First-principles data

## hydroxylated α-cristobalite SiO2(101) with 4.9 single silanols per nm², reaction O-Ti(C5Me5)(OMe)2* + O3 → O-Ti(OMe)2(C5Me5O3)* (oxidant's insertion; following O-H* + Ti(C5Me5)(OMe)3 → O-Ti(C5Me5)(OMe)2* + MeOH; the grafted Ti is bonded to one O of the surface), 1.63 nm² slab cell
HSE06-D3(BJ)//r2SCAN+rVV10 results
remark: not checked against measurements; its electronic state is in doubt; one determinant describes ozone poorly
E_act, greatest rise from an energy minimum to a first-order saddle point: 0.42 eV